Simulation summary

At the PBEsol level, CaFeAs2 (P21/m) shows a cell volume per atom of 19 Å³/atom.
At the r2SCAN level, Li6Nb4Mn5H30 (No. 44) shows a cell volume per atom of 7 Å³/atom.